{"formula": "ZrCoGe", "sg": "P4/nmm", "case": "(001) face, 6.4-Å-thick slab", "xc": "PBEsol", "mean distance to the nearest neighbour [Å]": 2.516, "distance between the film's outermost nuclei [Å]": 3.717, "shortest distance between two atoms [Å]": 2.447}
{"formula": "Sc2HfB6", "sg": "P6/mmm", "case": "(10-10) surface, 9.4 Å film", "xc": "r2SCAN", "mean distance to the nearest neighbour [Å]": 1.988, "distance between the film's outermost nuclei [Å]": 8.102, "shortest distance between two atoms [Å]": 1.640}
{"formula": "TaNbMoMn", "sg": "P4mm", "case": "(110) surface, 8.8 Å film", "xc": "r2SCAN", "remark": "doubtful: the cells may be in different spin or electronic states, so their differences needn't come from the stated change", "mean distance to the nearest neighbour [Å]": 2.592, "distance between the film's outermost nuclei [Å]": 6.716, "shortest distance between two atoms [Å]": 2.473}
{"formula": "CoFe", "sg": "Cmme", "case": "(010) face, 4.0-Å-thick slab", "xc": "PBEsol", "mean distance to the nearest neighbour [Å]": 2.356, "distance between the film's outermost nuclei [Å]": 1.966, "shortest distance between two atoms [Å]": 2.313}